DFT results

When Ba2NiAlF9 (No. 4) is calculated with PBE+U, the E_form is -3.71 eV atom⁻¹.
When HfZrMo2Si2 (No. 26) is calculated with LDA (remark: doubtful: it includes the strain energy of another functional's geometry), the E_form is -0.74 eV atom⁻¹.
We ran PBEsol on Zr3TiSnAl3 (No. 6) (remark: doubtful: it includes the strain energy of another functional's geometry) and found that its E_form is -0.43 eV atom⁻¹.
We ran MACE-MPA-0 (machine-learned potential) on SnSi11 (No. 8) and found that its E_form is 0.05 eV atom⁻¹.
When CePdSn (F-43m) is calculated with MACE-MPA-0 (machine-learned potential), the E_form is -0.82 eV atom⁻¹.
We ran LDA on RbAsTe2 (No. 127) (remark: doubtful: it includes the strain energy of another functional's geometry) and found that its E_form is -0.23 eV atom⁻¹.
We ran PBE on HfZr2O6 (No. 71) and found that its E_form is -3.42 eV atom⁻¹.
We ran r2SCAN on Pb2Si3C2Ge3 (No. 160) and found that its E_form is 0.50 eV atom⁻¹.
When GeTiO4 (No. 4) is calculated with PBE, the E_form is -2.33 eV atom⁻¹.
We ran r2SCAN on Ta4Ru2N3 (No. 12) (remark: doubtful: it includes the strain energy of another functional's geometry) and found that its E_form is -0.66 eV atom⁻¹.
When MoC (phase not stated) is measured, the formation enthalpy is -8.368 kJ/mol, or -0.04336 eV/atom (298 K). We ran r2SCAN on rock salt molybdenum monocarbide and found that its E_form is 0.10 eV atom⁻¹.
We ran PBE on Sc4Mn2Ni2Ge3 (No. 63) and found that its E_form is -0.46 eV atom⁻¹.
We ran r2SCAN+D3(BJ) on In2Al2AsSb3 (Pmm2) (remark: doubtful: it includes the strain energy of another functional's geometry) and found that its E_form is -0.26 eV atom⁻¹.
We ran PBE on RbInTe2 (No. 140) and found that its E_form is -0.71 eV atom⁻¹.
When BaSrHf2O6 (No. 123) is calculated with PBE (remark: doubtful: it includes the strain energy of another functional's geometry), the E_form is -3.28 eV atom⁻¹.
When MnZn3 (No. 194) is calculated with revTPSS (remark: doubtful: it includes the strain energy of another functional's geometry), the E_form is -0.04 eV atom⁻¹.
When In6N5P (No. 8) is calculated with PBEsol (remark: doubtful: it includes the strain energy of another functional's geometry), the E_form is -0.08 eV atom⁻¹.
When C1b MnPtSb is calculated with SevenNet-0 (machine-learned potential), the E_form is -0.38 eV atom⁻¹.
We ran r2SCAN+SOC on Na2MgHg (P63/mmc) and found that its E_form is -0.16 eV atom⁻¹.
When LaY2ScO6 (No. 156) is calculated with PBEsol, the E_form is -3.53 eV atom⁻¹.
We ran LDA on BiTaSe4 (No. 187) (remark: doubtful: it includes the strain energy of another functional's geometry) and found that its E_form is -0.32 eV atom⁻¹.
We ran PBE on KMoAl2F6 (No. 225) and found that its E_form is -1.83 eV atom⁻¹.
When Al2PAs (No. 160) is calculated with PBE (remark: doubtful: it includes the strain energy of another functional's geometry), the E_form is -0.55 eV atom⁻¹.
We ran PBEsol on Ga3AlP3Sb (Amm2) (remark: doubtful: it includes the strain energy of another functional's geometry) and found that its E_form is -0.28 eV atom⁻¹.
When Ge5C (No. 10) is calculated with SevenNet-l3i5 (machine-learned potential), the E_form is 0.32 eV atom⁻¹.
We ran MACE-MPA-0 (machine-learned potential) on Ca2AuInO4 (No. 123) and found that its E_form is -1.75 eV atom⁻¹.
When BiSbSeTe2 (No. 12) is calculated with PBE+D3(BJ), the E_form is -0.25 eV atom⁻¹.
When CoRuAl2 (No. 123) is calculated with PBEsol, the E_form is -0.62 eV atom⁻¹.
When Ni4SiO7 (No. 173) is calculated with PBE+U, the E_form is -1.62 eV atom⁻¹.
When NaAgPdH4 (No. 129) is calculated with PBE, the E_form is -0.03 eV atom⁻¹.
We ran PET-OMat-S (machine-learned potential) on ThRu2Ge2 (No. 139) and found that its E_form is -0.67 eV atom⁻¹.
When RuNi2Pb (No. 225) is calculated with PET-OMat-S (machine-learned potential), the E_form is 0.43 eV atom⁻¹.